Calculated properties

Calculations on C13H13F3N2O2 (P-1) with r2SCAN+rVV10 yield a cell volume per atom of 9.2 Å³ per atom.

With r2SCAN, we obtain for YTa₂CrC₄ (Cmcm, orthorhombic) a cell volume per atom of 12.1 Å³ per atom.